Calculated properties

When BeCuGaSe3 (space group Cc) (-1% biaxial strain parallel to (001)) is calculated with HSE06, the longest Be–neighbour distance in the first coordination sphere is 2.274 angstrom and the lattice strain perpendicular to the (001) planes is 0.348 %.